Q: What does LAK on r2SCAN geometries give for an O atom (bonded to 2 Ga and 1 Zn; 3.41 Å from the defect) at an O vacancy (charge +2; the missing O was bonded to 2 Ga and 1 Zn; nearest metals Ga at 2.1 Å, Zn at 2.4 Å, Zn at 3.1 Å, Ga at 3.2 Å and Zn at 3.5 Å) in In-Ga-Zn oxide (amorphous, 1:1:2 metal atomic ratio) (remark: such values missed their lab check; a learned potential made the glass)?
A: The ¹⁷O C_Q is 5.21 MHz.